Simulation summary

With r2SCAN, we obtain for HoPtGa in Pnma a formation energy of -1.23 eV/atom.
Calculations on double perovskite Ba2MnMoO6 in Fm-3m with r2SCAN+U yield a formation energy of -2.66 eV/atom.
With r2SCAN, we obtain for CsCd4As3 in P4/mmm a formation energy of -0.37 eV/atom.
With r2SCAN, we obtain for BaMg3GeN4 in Cm a formation energy of -0.80 eV/atom.
With r2SCAN+rVV10, we obtain for Ge3SbTe6 in P21/m a formation energy of 0.02 eV/atom.
Calculations on KCoO2 in P4/nmm with r2SCAN yield a formation energy of -1.46 eV/atom.
With r2SCAN+rVV10, we obtain for cadmium phosphinate in C2/c a formation energy of -1.20 eV/atom.
With r2SCAN+rVV10, we obtain for ErSiO in R-3m a formation energy of -2.46 eV/atom.
With r2SCAN+rVV10, we obtain for Mg4In2N in I41/amd a formation energy of -0.42 eV/atom.
With r2SCAN, we obtain for La2Pd3Si in R-3m a formation energy of -0.81 eV/atom.
Calculations on LaNi2Sn2 in I4/mmm with r2SCAN yield a formation energy of -0.53 eV/atom.
With r2SCAN+rVV10, we obtain for CdSn2As2 in I41/amd a formation energy of -0.09 eV/atom.